Simulation summary

rVV10 gives ScTeBr (C2/m) a calculated smallest direct gap of 1.588 eV.
r2SCAN predicts that YNi3Au2 (P6/mmm) has a density of 11.43 g/cm³, a mean distance to the nearest neighbour of 2.630 Å, a lattice constant a of 5.113 Å, a lattice constant c of 4.229 Å and a mean distance from the Au site to its 6 nearest neighbours of 2.579 Å.
mBEEF gives AgAlO2 (Pna21) (+3% uniaxial strain along [001]) an energy relative to the unstrained cell of 4.698 meV/atom and a uniaxial stress, positive in tension of 3.842 GPa.
vdW-DF-C09 predicts that MnSTe (F-43m) (remark: doubtful: it includes the strain energy of another functional's geometry) has an energy of formation of -0.65 eV per atom.
PBEsol predicts that Ca3SeC3 (Cmmm) has a volume of 20.5 Å³ per atom.
optB88-vdW predicts that CaPb2Br6 (R-3m) has an energy of formation of -1.63 eV per atom.
PBEsol gives YScAlN3 (P3m1) (uniaxially strained by -1% along [0001]) a lattice constant a of 3.187 Å, a lattice constant c of 7.627 Å, a density of 5.022 g/cm³, a mean distance to the nearest neighbour of 2.206 Å, a shortest distance from N to its first shell of neighbours of 2.139 Å and a longest distance from N to its first shell of neighbours of 2.335 Å.
HSE12 predicts that RbYLuF7 (Amm2) has a calculated smallest direct gap of 9.356 eV.